With HSE06, we obtain for the (101) surface of Cr3Mn4 (space group I4/mmm) (8.2 Å film) (remark: doubtful: it includes the strain energy of another functional's geometry) a surface energy of 3.7 J/m².
Calculations on Bi_{Pb} (site 3 of 4) in Pb4SnSe2Te3 (space group Fmm2) (substituted fraction x = 1/12) with GAM (remark: doubtful) yield a ΔE_sub of 1.1 eV.
With HSE06, we obtain for Sc2Au4ZnGa (11-20) (space group R-3m) (6.9 Å slab) (remark: doubtful) a near-Fermi-level density of states (DOS, window half-width ≈ 0.2 eV) of 0.370 states/eV per atom.
With HSE06, we obtain for Rb2K2OBr2 (100) (space group I4/mmm) (10.3 Å slab) an electron affinity χ of 1.3 eV.
With HSEsol, we obtain for WTiO4 (010) (space group P21212) (9.9 Å slab) a calculated lowest direct bandgap of 1.337 eV.
Calculations on ZrRhAs (010) (space group Pnma) (5.9 Å slab) with MS-B86bl yield a work function φ of 4.0 eV.
Calculations on the (110) surface of HfZr2Ti2N5 (space group I4mm) (8.9 Å film) with PBEsol yield a surface energy of 1.5 J/m².
With r²SCAN, we obtain for Y3IrCuNiAl3 (space group P-6) an average volume per atom of 19 A^3/atom.
With PBEsol, we obtain for ordered YTe0.5Se0.5 (110) (space group P4mm) (11.6 Å slab) a work function φ of 3.2 eV.
With DD-RSH-CAM, we obtain for Br_{Se} (site 4 of 4) in AlSe (space group P63mc) (substituted fraction x = 1/24) a calculated largest gap near EF of 1.139 eV, a total spin moment per cell of 1 Bohr magnetons and a maximum atom-resolved spin moment of 0.028 Bohr magnetons.
Calculations on Sn substituting for P in LiHAlPO5 (space group P-1) (1 in 4) with DD-RSH-CAM yield a calculated HOMO-LUMO energy gap ΔEHL of 6.564 eV, a total spin moment per cell of 1 Bohr magnetons and a maximum atom-resolved spin moment of 0.844 Bohr magnetons.
With PET-MAD-S 1.6 (machine-learned potential), we obtain for the (10-10) surface of Y2Pt4InAl (space group P-3m1) (3.8 Å film) a surface energy of 1.9 J/m².
Calculations on La5GaSe4 (space group I4/m) with HSE06 yield a calculated band gap of 0.0 eV.
With HSE06, we obtain for TiMo (space group Pmmn) a near-Fermi-level density of states (DOS, window half-width ≈ 0.4 eV) of 0.706 states/eV per atom.
With PBEsol, we obtain for Cu3Ge (space group I4/mmm) a formation enthalpy of 0.0 eV atom⁻¹.
With HISS, we obtain for K5H4F (100) (space group Immm) (5.9 Å slab) an electron affinity χ of 0.6 eV.